DFT results

We ran diffusion Monte Carlo on cohesion (with LDA's fixed nodes) on CaMg(BO3)F in Pnma, No. 62 and found that its DMC atomization energy per atom is 5.86 eV/atom.